Compound	Symmetry	System	Theory	Remark	Result
ordered Cs0.5K0.5NaTe	P4mm	neutral v(Na), supercell of 24 atoms	WC	-	largest spin moment on one atom 0.219 μB
AlGaRhRuTa2	Amm2	-	r2SCAN	-	mean distance from Ru to its 11 nearest neighbours 2.750 Å
AuPd2Fe	P4/mmm	(110) slab, 3.9 Å thick layer	BLYP	-	density of states within about 0.2 eV of the Fermi level 0.907 states/eV per atom; spin polarisation near the Fermi level -58.94 %; largest spin moment on one atom 3.251 μB
Ti5MoC6	C2/m	-	r2SCAN	-	volume 10.1 Å³ per atom
SnAuSb2	Cmmm	(100) slab, 11.8 Å thick layer	PBEsol+D3	-	work function 4.14 eV
Sn2GeS2Se4	-	isolated sheet	PBEsol+D3(BJ)	-	electron affinity 5.44 eV
Mo3TiTe8	Pmm2	neutral Mo(Te) (site 4 of 4), 24-site supercell, all Δμ = 0 relative to the elemental phases	MS-B86bl	doubtful: it includes the strain energy of another functional's geometry	formation energy 4.18 eV
ordered SnS1.75Te0.25	Pm	neutral v(Sn) (site 4 of 4), 24-site supercell, all Δμ = 0 relative to the elemental phases	optB86b-vdW	doubtful: it includes the strain energy of another functional's geometry	formation energy 3.20 eV
ordered Cd0.5Hg0.5S	P-4m2	(100) slab, 6.2 Å thick layer	r2SCAN+rVV10+SOC	doubtful: it includes the strain energy of another functional's geometry	surface energy 0.50 J/m²
lutetium trifluoride	Pm-3m	-	DD-r2SCANH	-	theoretical widest gap near the Fermi level 13.15 eV; theoretical gap between filled and empty levels 13.15 eV
Zn3Hf5	P4/mmm	(110) slab, 4.5 Å thick layer	r2SCAN	-	work function 4.20 eV
Sn3Ge4Se2Te5	Cm	S substituting for Te (site 4 of 5), 6.67% S	PBE0-1/3	doubtful	theoretical widest gap near the Fermi level 1.083 eV; theoretical gap between filled and empty levels 1.083 eV
Ag2SiSe3	P21/c	-	HSE06	-	lattice constant a 6.945 Å; lattice constant b 7.006 Å; lattice constant c 13.96 Å; density 5.332 g/cm³; mean distance to the nearest neighbour 2.402 Å; β of the conventional cell 118.2 °
SnZn2AuSr	I4mm	-	r2SCAN+SOC	-	density of states within about 0.4 eV of the Fermi level 0.348 states/eV per atom
Rb2H2Te	C2/c	(010) slab, 5.9 Å thick layer	HSE06	-	electron affinity 0.97 eV
SrPtIn	Pnma	(010) surface, 9.1 Å film	r2SCAN	-	surface energy 0.85 J/m²